At the DFT (r2SCAN) level, InNb2S4 (space group Imm2, no. 44) shows a calculated band gap of 0.0 eV.
According to DD-RSH-CAM, O7TiV2 (space group Pa-3, no. 205) has a calculated band gap of 4.9 eV.
At the HSE06+D3 level, Ag2BeGeTe4 (space group I-4, no. 82) shows a calculated band gap of 1.1 eV.
At the DFT (r2SCAN) level, MgScAlO4 (space group P2/m) shows a calculated band gap of 4.8 eV.